Simulation summary

- Ti2CO2 (space group I-4m2), +1% uniaxial strain along [100]: PBEsol+U calculated Eg (direct) 0.944 eV